Simulation summary

Q: What does PW91 give for lithium metathioborate in R3m, No. 160 (at 4 GPa)?
A: The hole mass (harmonic mean over directions) is 0.800 m_e.

Task: estimate the PBE result for RbAgCl₂ in P-3m1, No. 164.
Answer: hole mass (harmonic mean over directions) 1.655 m_e

Task: estimate the r2SCAN result for HfP₂S₆ in Fdd2, No. 43 (ε_biax = +0.5% in the (001) plane).
Answer: hole mass (harmonic mean over directions) 1.648 m_e, energy relative to the unstrained cell 0.018 meV/atom and mean in-plane stress, positive in tension 0.100 GPa

Q: What does PBEsol give for Sb₂O₂Te in R3m, No. 160 (remark: doubtful: the gap is so narrow that the bands may be inverted)?
A: The hole mass (harmonic mean over directions) is 0.184 m_e.

Q: What does LDA give for CaSnCl4 in P4/nmm (at 4 GPa)?
A: The hole mass (harmonic mean over directions) is 1.114 m_e.

Q: What does LDA give for InAl₂Sb₃ in P3m1, No. 156 (at 3 GPa)?
A: The hole mass (harmonic mean over directions) is 0.133 m_e.

Q: What does PBE give for PbSrZr₂O₆ in P4/mmm, No. 123 (remark: doubtful)?
A: The hole mass (harmonic mean over directions) is 1.531 m_e.

Task: estimate the rev-vdW-DF2 result for cubic double perovskite BYNO (ε_biax = -2% in the (111) plane).
Answer: hole mass (harmonic mean over directions) 1.331 m_e, energy relative to the unstrained cell 10.41 meV/atom and mean in-plane stress, positive in tension -5.515 GPa

When unstrained ZnSe (zincblende, F-43m) is measured, the hole mass is 0.6 m_e (300 K).
Task: estimate the PBE+D4 result for zinc(II) selenide in R3m, No. 160 (ε_biax = +0.5% in the (0001) plane).
Answer: hole mass (harmonic mean over directions) 0.242 m_e

Task: estimate the PBE+D3(BJ) result for alpha-calcium hydride.
Answer: hole mass (harmonic mean over directions) 1.792 m_e

Task: estimate the PBEsol result for KLiNb₂O₆ in R3m, No. 160 (remark: doubtful).
Answer: hole mass (harmonic mean over directions) 2.069 m_e

Task: estimate the rev-vdW-DF2 result for boron nitride in P-6m2, No. 187 ((0001) biaxial strain, ε∥ = +3%, ε⊥ = 0) (remark: doubtful).
Answer: hole mass (harmonic mean over directions) 0.959 m_e

Q: What does LDA give for lanthanum orthoantimonate in Cmc2₁, No. 36 (remark: doubtful)?
A: The hole mass (harmonic mean over directions) is 2.215 m_e.

Q: What does PBEsol give for AsTaO₄ in Cmmm, No. 65?
A: The hole mass (harmonic mean over directions) is 2.060 m_e.

Q: What does LDA give for M'-type yttrium tantalate?
A: The hole mass (harmonic mean over directions) is 1.797 m_e.

Q: What does r2SCAN give for Ga₄Al₂P₃As₃ in P3m1, No. 156 (-0.5% strain applied along the [11-20] axis)?
A: The hole mass (harmonic mean over directions) is 0.268 m_e, the energy relative to the unstrained cell is 0.248 meV/atom and the uniaxial stress, positive in tension is -0.677 GPa.

Task: estimate the LDA (VWN) result for AuInCl4 in C2/m (at 1 GPa) (remark: doubtful).
Answer: hole mass (harmonic mean over directions) 2.764 m_e

Q: What does PBE+D3(BJ) give for MgSn₃Cd₂O₆ in P4mm, No. 99 (at 3 GPa) (remark: doubtful: the gap is so narrow that the bands may be inverted)?
A: The hole mass (harmonic mean over directions) is 0.732 m_e.

Task: estimate the PBE result for defect chalcopyrite HgGa2S4 in I-4.
Answer: hole mass (harmonic mean over directions) 0.435 m_e

Task: estimate the PBEsol result for InGaO₃ II.
Answer: hole mass (harmonic mean over directions) 1.549 m_e

Task: estimate the vdW-DF-cx result for LiLa₄AgO₈ in Cmmm, No. 65.
Answer: hole mass (harmonic mean over directions) 1.475 m_e

Q: What does PW91 give for W₃MoO₁₂ in I4mm, No. 107 ((001) biaxial strain, ε∥ = +2.4%, ε⊥ = 0) (remark: doubtful: the gap is so narrow that the bands may be inverted)?
A: The hole mass (harmonic mean over directions) is 1.688 m_e.

Q: What does AM05 give for BaSr2Zr3O9 in P4/mmm?
A: The hole mass (harmonic mean over directions) is 1.280 m_e.

Task: estimate the r2SCAN result for MgIn₂HfO₆ in P-3m1, No. 164 (+2.25% strain applied along the [11-20] axis) (remark: doubtful).
Answer: hole mass (harmonic mean over directions) 1.958 m_e